DFT results

AlB2-type BaGa2 [P6/mmm] by r2SCAN -> phonon-limited resistivity at 300 K along the best direction 64.76 μΩ cm